Simulation summary

* O_3≡Si• defect near the SiO2/Si(001) interface (model 3), 3.6 Å into the amorphous SiO2 from interface 2, total charge 0, reaction: Si-H + HF → Si-F + H2: r²SCAN+rVV10 (remark: one path at one site in one model; more than one step, with one saddle converged; not checked against measurements) energy of the transition state relative to the neutral passivated site alone and HF in the gas 1.02 eV
* C DB with three Si nearest neighbours near the interface of SiO2/4H-SiC, polar faces, 0.8 Å into the 4H-SiC from interface 2, the C face, (000-1), of 4H-SiC against SiO2, total charge 0, reaction: C-H + HF → C-F + H2: HISS (remark: one path at one site in one model; more than one step, with one saddle converged; not checked against measurements) energy of the transition state relative to the neutral passivated site alone and HF in the gas 5.60 eV